Simulation summary

| Crystal | Space group | System | Method | Result |
|---|---|---|---|---|
| Bi$_{2}$RuTiO$_{6}$ (bismuth ruthenium titanium oxide) | R$\bar{3}$m | - | r2SCAN | average volume per atom 12.8 Å3/atom |
| NbMoC$_{2}$ (niobium molybdenum carbide) | P$\bar{6}$m2 | - | HSE06 | elastic modulus C$_{13}$ 147.8 GPa; elastic modulus C$_{33}$ 874.1 GPa; elastic modulus C$_{44}$ 151.6 GPa; Poisson's ratio from the Hill-averaged bulk and shear moduli 0.275; longitudinal sound velocity v$_{l}$ (polycrystalline) 8.362 km s⁻¹; polycrystalline transverse sound velocity 4.655 km s⁻¹ |
| Sn2Si5C4Ge3 | R3m | at 1.5 GPa | LDA | calculated energy band gap 0.00 eV |
| Ba-Zn-Pb compound Ba$_{2}$Zn$_{2}$Pb | C2/c | - | r2SCAN | avg. NN distance at the Pb site (4 neighbors) 3.111 Å |
| Ca$_{3}$OTe$_{2}$ | P$\bar{3}$m1 | - | HSE06 | calculated energy band gap 1.84 eV |
| LiFePb$_{2}$O$_{6}$ (lithium iron lead oxide) | I4/m | - | rMS-RPBEl | calculated energy band gap 0.00 eV |
| NbS3 | Cmcm | - | SG4 | density of states N(E) averaged over approximately E$_{F}$ ± 0.2 eV 0.259 states/eV per atom |
| Ca$_{3}$Cd$_{2}$Ge$_{4}$ (calcium cadmium germanide) | C2/m | - | HSE06 | calculated energy band gap 0.00 eV |